Calculated properties

r2SCAN predicts that LiSbS2 (space group C2/m) has a density of 3.56 g/cm^3, an energy above the convex hull of competing phases of 8 meV per atom and a cohesive energy (E_coh) of 3.29 eV atom⁻¹.
r2SCAN gives Pb(OH)3 (space group P1) a density of 5.88 g/cm^3, an energy above the convex hull of competing phases of 15 meV per atom and a cohesive energy (E_coh) of 3.67 eV atom⁻¹.